Simulation summary

When Cu3Al (No. 166) is calculated with DFT (r2SCAN), the spectral width of the hyperbolic regime is 0.00 eV and the average interband ε₂ between 800 and 2500 nm is 21.